First-principles data

AlB2In2N5 (Cm, no. 8) | r2SCAN meta-GGA | directionally averaged hole effective mass (harmonic mean) 1.078 mₑ
BaNiF6 (barium hexafluoronickelate(IV)) (R-3m, no. 166) | TPSS | computed minimum direct energy gap 1.733 eV
PbS (Pm-3m) | DFT-LDA | density of states within about 0.2 eV of the Fermi energy 0.402 states/eV per atom | average Fermi velocity 5.722 10⁵ m/s
SnGe3 (R3m), at 1.5 GPa | r2SCAN meta-GGA | density of states within about 0.2 eV of the Fermi energy 0.031 states/eV per atom